DFT results

ordered Cd<sub>0.5</sub>Hg<sub>0.5</sub>S<sub>0.25</sub>Te<sub>0.75</sub> in R3m / Stillinger-Weber (force field) / lowest optical phonon at the zone centre (negative if imaginary): 30.53 cm⁻¹
GdMnTiSn<sub>2</sub> in I-4m2 / MACE-MPA-0 (machine-learned potential) (remark: not the ground state) / lowest optical phonon at the zone centre (negative if imaginary): 71.70 cm⁻¹
Hf6VSb2 in P-62m / MACE-MPA-0 (machine-learned potential) / lowest optical phonon at the zone centre (negative if imaginary): 61.37 cm⁻¹
ordered W<sub>1.5</sub>Mo<sub>1.5</sub>Ni in P4mm / MACE-MPA-0 (machine-learned potential) / lowest optical phonon at the zone centre (negative if imaginary): 88.41 cm⁻¹
In<sub>2</sub>HgTe<sub>2</sub> in P2<sub>1</sub>/m / PET-OMAD-S (machine-learned potential) / lowest optical phonon at the zone centre (negative if imaginary): 18.70 cm⁻¹
Ba<sub>4</sub>Ge<sub>3</sub>O<sub>10</sub> in I4/mmm / SevenNet-0 (machine-learned potential) / lowest optical phonon at the zone centre (negative if imaginary): 58.44 cm⁻¹
ordered GaSe<sub>0.5</sub>S<sub>0.5</sub> in P-6m2 / DFT (LDA) / lowest optical phonon at the zone centre (negative if imaginary): 16.30 cm⁻¹
Pt<sub>4</sub>In<sub>3</sub>Sn in I4/mmm / DFT (r2SCAN) / lowest optical phonon at the zone centre (negative if imaginary): 33.32 cm⁻¹
In<sub>6</sub>NP<sub>4</sub>As in P3m1 / DFT-PBEsol / lowest optical phonon at the zone centre (negative if imaginary): 29.12 cm⁻¹
Al5PAs4 in R-3m / PET-OMAD-S (machine-learned potential) / lowest optical phonon at the zone centre (negative if imaginary): 67.20 cm⁻¹
paraelectric thiourea (CH<sub>4</sub>N<sub>2</sub>S), at 1.5 GPa / r²SCAN+D3(BJ) / lowest optical phonon at the zone centre (negative if imaginary): 15.52 cm⁻¹
Li<sub>4</sub>HF<sub>3</sub> in Pm-3m / WC / lowest optical phonon at the zone centre (negative if imaginary): 232.2 cm⁻¹
B20 iron monosilicide, at 8 GPa / PET-OMat-S (machine-learned potential) / lowest optical phonon at the zone centre (negative if imaginary): 217.3 cm⁻¹
V<sub>5</sub>RuGe<sub>2</sub> in P-4m2 / hybrid DFT (HSE06) / lowest optical phonon at the zone centre (negative if imaginary): 148.7 cm⁻¹
SrLi<sub>4</sub>Ge<sub>3</sub> in P4/mmm / DFT-PBEsol / lowest optical phonon at the zone centre (negative if imaginary): 82.52 cm⁻¹
Li<sub>5</sub>BiO<sub>5</sub> in C2/m / MACE-MPA-0 (machine-learned potential) / lowest optical phonon at the zone centre (negative if imaginary): 82.24 cm⁻¹